Computed values

According to PBEsol, an ordered alloy with beryllium at a site fraction x = 1/8 on the aluminum sublattice of aluminium nitride (AlN) (space group P6_3mc) (hexagonal wurtzite, P3m1-symmetric Al7BeN8 cell with no net charge, stretched along [0001], free of lateral and shear stress) (remark: not checked against measurements; earlier instabilities weren't tested) has a relative change in ideal tensile strength (ITS) compared with the undoped material of -22.3 %.